Computed values

With rev-vdW-DF2, we obtain for MnNi<sub>2</sub>SnS<sub>6</sub> (space group Cm) (under biaxial strain of +3% in the (001) plane, other dimensions fixed) a density of states within about 0.2 eV of the Fermi level of 0.537 states/eV per atom, an energy relative to the unstrained cell of 17.57 meV/atom and a mean in-plane stress, positive in tension of 5.226 GPa.